DFT results

| formula | space group | case | method | remark | result | measured |
|---|---|---|---|---|---|---|
| Pb$_2$ZrTiO$_6$ | Amm2, no. 38 | -1% uniaxial strain along [010] | DFT (LDA) | - | conduction-band effective mass 0.31 m_0 | - |
| MgHfO$_3$ | R3c, no. 161 | - | MACE-MPA-0 (machine-learned potential) | - | C$_{44}$ 93.61 GPa; ν$_H$ 0.267; v$_L$ (polycrystal) 6.277 km s⁻¹; speed of sound (shear waves, polycrystal) 3.541 km s⁻¹; Debye temperature from elastic constants 517.3 K | - |
| Ag2CoAl | P3m1 | at 2.5 GPa | DFT-r2SCAN | - | mean density of states in a window of roughly ±0.2 eV centred on E$_F$ 0.362 states/eV per atom; average Fermi velocity 6.281 10⁵ m/s; degree of spin polarisation around E$_F$ -8.00 %; highest spin moment of any atom 1.551 μB | - |
| BaSrHf2O6 | Amm2 | +2% biaxial strain in the (001) plane, other dimensions held | DFT (LDA) | - | E(ε) − E(0) 13.81 meV per atom; average in-plane stress (tensile positive) 8.060 GPa | - |
| Y$_2$AlSi$_2$ | Immm, no. 71 | - | DFT (LDA) | - | mean density of states in a window of roughly ±0.2 eV centred on E$_F$ 0.484 states/eV per atom | - |
| MgZn6O7 | R3m | +3% biaxial strain in the (0001) plane | SevenNet-0+D3(BJ) (machine-learned potential) | - | atomic volume 13 Å³/atom | - |
| ZnNi$_2$O$_4$ | Fd$\bar{3}$m, no. 227 | no spin | DFT-PBE | doubtful | mean density of states in a window of roughly ±0.4 eV centred on E$_F$ 0.830 states/eV per atom | - |
| Ge$_6$SeTe$_5$ | Cm, no. 8 | - | DFT (LDA) | - | formation energy per atom -0.1 eV atom⁻¹ | - |
| ordered Ge$_{0.75}$Si$_{0.25}$ | P$\bar{4}$m2, no. 115 | +1% uniaxial strain along [001] | rev-vdW-DF2 | - | lowest zone-center optical phonon frequency (negative if imaginary) 82.93 cm-1 | - |
| ordered AlSb$_{0.25}$As$_{0.75}$ | Pmm2, no. 25 | - | DFT-r2SCAN | - | atomic volume 24 Å³/atom | - |
| ordered Zr$_{0.5}$Ti$_{0.5}$Se$_2$ | P2/m, no. 10 | +1.5% biaxial strain in the (100) plane, other dimensions held | r2SCAN+D3(BJ) | - | average nearest-neighbor distance ⟨d$_{NN}$⟩ 2.602 Å; smallest first-neighbour distance of titanium 2.585 Å; distance from Ti to its farthest first-shell neighbor 2.589 Å | - |
| Sc$_2$GeSiO$_7$ | C2/m, no. 12 | C2/m order with 100% unlike pairs | DFT-PBEsol | - | energy relative to the Cm ordering 0.756 meV per atom | - |
| CeB$_6$ | Pm$\bar{3}$m, no. 221 | -0.5% uniaxial strain along [111] | DFT-PBE | - | highest spin moment of any atom 0.683 μB; E(ε) − E(0) 0.165 meV per atom; σ (uniaxial, tension positive) -0.968 GPa | unstrained CeB6 (CaB6 type, Pm-3m): ordered moment = 0.7 μB (for Ce, 1.3 K) |
| PbSi$_2$Ge$_3$ | P3m1, no. 156 | +2.25% biaxial strain in the (0001) plane | LAK | - | mean density of states in a window of roughly ±0.2 eV centred on E$_F$ 0.077 states/eV per atom; E(ε) − E(0) 10.49 meV per atom; average in-plane stress (tensile positive) 2.819 GPa | - |
| TiMoTe4 | C2/m | - | DFT (LDA) | - | calculated E$_{gap}$ 0.0 eV | - |
| Nb2AlCN2 | I4mm | - | MS2 | - | mean density of states in a window of roughly ±0.2 eV centred on E$_F$ 0.269 states/eV per atom | - |